[WC] SrGaSi (P-6m2, hexagonal): volume per atom = 23.4 Å³ per atom